First-principles data

[RPBE] supported Ta_3 cluster on W(110) with a half-monolayer (2×1) adlayer of O in 3-fold hollows, lowest-energy isomer located, incl. any surface reaction (remark: the same calculation in r2SCAN+rVV10 missed its lab check; it reacts with the surface, and a lower structure may well be missing): binding energy per atom against isolated adatoms (positive if bound) = 1.20 eV, energy per atom relative to the bulk metal = -0.13 eV, binding energy per atom against free atoms (positive if bound) = 7.61 eV
[HSE06+D3(BJ)//r²SCAN+rVV10] Co2 cluster on H-terminated Si(111) (one H per top Si atom), lowest-energy isomer located, incl. any surface reaction (remark: the same calculation in r2SCAN+rVV10 missed its lab check; an atom lies within the surface; the lowest form lies wholly beneath the top layer; it reacts with the surface, and a lower structure may well be missing): binding energy per atom against isolated adatoms (positive if bound) = 0.10 eV, binding energy per atom against free atoms (positive if bound) = 2.30 eV
[DFT (PBEsol)] 3-atom Au cluster on bare β-Si3N4(0001), putative global minimum, unreacted with the surface (remark: the same calculation in r2SCAN+rVV10 missed its lab check; the surface is metastable, as it has a lower form; the flat form isn't level): binding energy per atom against isolated adatoms (positive if bound) = 0.50 eV, energy to detach one atom as an isolated adatom = 0.66 eV
[rev-vdW-DF2] Nb_3 cluster on monolayer MoTe2, putative global minimum, unreacted with the surface (remark: the same calculation in r2SCAN+rVV10 missed its lab check; rests on an intact structure that is metastable against reacting with the surface; the program warned about an electronic state): binding energy per atom against isolated adatoms (positive if bound) = 1.87 eV, energy to detach one atom as an isolated adatom = 3.28 eV